DFT-r2SCAN predicts that PbGeSi4N8 [I-4] (shear strain of +1.5% between the [100] and [001] directions) has an E_strain of 1.089 meV/atom and a shear stress component of 2.324 GPa.